* NaBa2BrO6 (Fm-3m, no. 225): r2SCAN meta-GGA total magnetic moment per atom 0.0 Bohr magnetons per atom
* RuWO6 (P21, no. 4): r2SCAN+rVV10 total magnetic moment per atom 0.0 Bohr magnetons per atom